{"compound": "AsSbSTe2", "system": "sheet, +0.8% biaxial strain in its plane", "method": "r2SCAN+D3(BJ)", "remark": "doubtful", "ionization potential (IP) [eV]": 5.90}
{"compound": "Sb2Se2Te", "system": "sheet", "method": "LDA", "remark": "doubtful", "ionization potential (IP) [eV]": 5.51}
{"compound": "Ge1 O3 Si1", "system": "atomically thin sheet", "method": "PBE", "ionization potential (IP) [eV]": 5.87}
{"compound": "Hf2 S6 Zr1", "system": "atomically thin sheet", "method": "rev-vdW-DF2", "ionization potential (IP) [eV]": 6.49}
{"compound": "NaBiCl4 (sodium tetrachlorobismuthate)", "system": "atomically thin sheet, +1% in-plane biaxial strain", "method": "HSE06@PBE", "ionization potential (IP) [eV]": 8.14}
{"compound": "GaSe (gallium monoselenide)", "system": "atomically thin sheet", "method": "r2SCAN", "ionization potential (IP) [eV]": 6.04}
{"compound": "Ga1 In1 S2", "system": "atomically thin sheet, with the lattice vectors of InGaSe2", "method": "PBE", "ionization potential (IP) [eV]": 6.15}
{"compound": "PtTe2 (platinum ditelluride)", "system": "atomically thin sheet", "method": "HSE06", "ionization potential (IP) [eV]": 5.15}
{"compound": "HfSTe", "system": "sheet", "method": "r2SCAN", "remark": "doubtful", "ionization potential (IP) [eV]": 4.83}
{"compound": "Ge2SbScSe5", "system": "sheet", "method": "PBE", "remark": "doubtful", "ionization potential (IP) [eV]": 4.78}
{"compound": "MgI2 (magnesium diiodide)", "system": "atomically thin sheet, in-plane uniaxial ε = +1.6%, ⊥ shortest lattice translation", "method": "PBEsol", "ionization potential (IP) [eV]": 6.39}
{"compound": "Mo2 S6 W1", "system": "atomically thin sheet, +1.2% in-plane biaxial strain", "method": "RPBE+SOC", "ionization potential (IP) [eV]": 5.72}
{"compound": "GaP (gallium monophosphide)", "system": "atomically thin sheet", "method": "PBE", "ionization potential (IP) [eV]": 5.33}
{"compound": "S1 Se1 Zr1", "system": "atomically thin sheet", "method": "HSE06@PBE", "remark": "doubtful", "ionization potential (IP) [eV]": 6.23}
{"compound": "GeSnS2Se2", "system": "sheet", "method": "r2SCAN", "ionization potential (IP) [eV]": 6.15}
{"compound": "S1 Se1 W1", "system": "atomically thin sheet", "method": "HSE06@PBE", "remark": "doubtful", "ionization potential (IP) [eV]": 5.97}
{"compound": "PbS (lead monosulfide)", "system": "atomically thin sheet", "method": "LAK", "ionization potential (IP) [eV]": 4.71}
{"compound": "As1 Se3 Sn1", "system": "atomically thin sheet, in-plane uniaxial ε = +2.4%, ⊥ shortest lattice translation", "method": "PBEsol", "ionization potential (IP) [eV]": 5.16}
{"compound": "Bi1 Sb5 Se3 Te6", "system": "atomically thin sheet, uniaxially strained by -0.75% along a shortest lattice vector", "method": "revPBE+D3(BJ)", "remark": "doubtful: the k-points may have missed a band edge, or a crossing of bands", "ionization potential (IP) [eV]": 4.92}
{"compound": "InGaSe2", "system": "sheet, +1.5% biaxial strain in its plane", "method": "HSE06", "remark": "doubtful", "ionization potential (IP) [eV]": 6.34}
{"compound": "PtS2 (platinum disulphide)", "system": "atomically thin sheet", "method": "PBE", "ionization potential (IP) [eV]": 6.34}
{"compound": "GaTe (gallium monotelluride)", "system": "atomically thin sheet", "method": "PBE", "ionization potential (IP) [eV]": 5.30}
{"compound": "Al1 In1 O3", "system": "atomically thin sheet", "method": "PBE", "remark": "doubtful", "ionization potential (IP) [eV]": 7.87}
{"compound": "Cl1 Ge1 P1 Sn1", "system": "atomically thin sheet, +2.25% in-plane biaxial strain", "method": "rev-vdW-DF2", "ionization potential (IP) [eV]": 6.03}